Computed values

Compound; System; Theory; Remark; Length of the new Ga-Br bond in the product [Å]
bare a-InGaZnO4; "etch step *GaBr2 + HBr(g) → *GaBr2-Br + H (on 1 Br) (HBr splitting its H-Br bond; once the site has reacted with 2 HBr), at a site with one Ga that starts bonded to O at 1.86, O at 1.96, O at 2.01, O at 2.03 and Br at 2.36 Å, 1.16 nm² cell"; r2SCAN+rVV10; "one patch of a glass that a learned potential made; the reference surface relaxed to a lower form; the site starts with other ligands than the equation's"; 2.43